## tetragonal PbTiO3 [P4mm], Ag on Ti's site
DD-RSH-CAM results
remark: this charge state isn't settled
closest silver–oxygen distance, charge state -3: 2.17 Å
silver displacement from the lattice site in the -3 charge state: 0.32 Å

## rhombohedral YOF, Ag interstitial
DD-RSH-CAM results
remark: this charge state isn't settled
closest silver–oxygen distance, charge state +5: 2.08 Å
closest silver–oxygen distance, charge state +4: 2.03 Å
closest silver–oxygen distance, charge state +1: 2.22 Å
closest silver–oxygen distance, charge state -1: 2.45 Å